DFT results

Within hybrid DFT (HSE06), tetragonal ZrO2(100) surface in P4_2/nmc, No. 137 (film 5.4 angstroms in thickness) is found to have an electron affinity of 1.77 eV. In experiments on ZrO2 (phase not stated), the electron affinity is 2.07 eV. A neutral Cu vacancy defect in orthorhombic CuGaS2 in Pmn2_1, No. 31 (32-atom supercell) was studied in DFT (r2SCAN), where its electronic density of states near the Fermi level (within about 0.4 eV) equals 0.120 states/eV per atom.